Simulation summary

## amorphous In-Ga-Zn oxide (In:Ga:Zn = 4:2:3), O atom (neighbours Zn at 1.95 Å (which has 4 O), Ga at 1.99 Å (5 O), In at 2.10 Å (5 O)), defect-free, quenched sample 2
LAK ΔSCF on r2SCAN geometries results
remark: not checked against measurements; a learned potential made the glass
oxygen 1s core-level binding energy minus its mean value in the film without defects: 0.12 eV

## a-InGaZnO₄ obtained at a quenching rate of 270 K ps⁻¹, O atom (neighbours Ga at 1.82 Å (which has 4 O), In at 2.02 Å (5 O), Zn at 2.05 Å (4 O); 2.55 Å from the defect) at interstitial H (charge -1; as H on metal; nearest metals Zn at 1.7 Å, In at 2.0 Å, Zn at 2.1 Å, Ga at 2.7 Å and Ga at 3.4 Å)
HSE06 ΔSCF on r2SCAN geometries results
remark: not checked against measurements; a learned potential made the glass; usually not the lowest form at this charge; without the cell's charged background, about 0.2 eV higher per unit of positive charge
oxygen 1s core-level binding energy minus its mean value in the film without defects: -0.09 eV

## SiO₂(101) (α-cristobalite, single SiOH: 4.9 nm⁻²), O atom (in Cl4HOSi2; bonded to H and Si; accepting an H bond from O, donating an H bond to O) of the adsorbed product of the step O-Si(SiCl3)Cl2* + H2O → O-Si(SiCl3)Cl(OH)* + HCl (earlier: Si2Cl6 binds at O-H and loses Cl as HCl; SiCl3 = trichlorosilyl), coverage 0.61 per nm²
PBEsol ΔSCF on r2SCAN+rVV10 geometries results
remark: not checked against measurements; the product may have lower forms
XPS chemical shift of O 1s vs. O bonded to 2 H in H₂O(g): -1.45 eV